DFT results

Task: estimate the DFT-HSE06 result for the Pt_Si–B_Si complex in diamond cubic elemental silicon (space group #227) (charge 0, spin 1/2, about C3v symmetry, nucleus: Si with 1 B at 2.07 Å and 3 Si at 2.38 to 2.40 Å, 2.07 Å from the atom with the most spin, mean of 3 alike) (remark: rough, as it's sensitive to the k-mesh; the isotropic part lacks core polarization).
Answer: ²⁹Si principal hyperfine coupling constant (smallest in magnitude) 13.6 MHz, ²⁹Si hyperfine parameter A2 (principal values ordered by magnitude) 14.4 MHz and silicon-29 hyperfine interaction along the principal axis of strongest coupling 15.9 MHz